DFT results

The B_N-Vac_N associate in h-boron nitride (P63/mmc, hexagonal) (at the measured lattice, charge 0, spin 1/2, about Cs symmetry, nucleus: B with 3 B at 1.58 to 1.63 Å, part of the defect and with the most spin) was studied in r2SCAN on HSE06 geometries (remark: in a test radical the isotropic part was over 25% off the all-electron value), where its a_iso(¹¹B) equals 15.9 MHz and its ¹¹B anisotropic hyperfine constant b (A∥ = a + 2b) equals 21.9 MHz.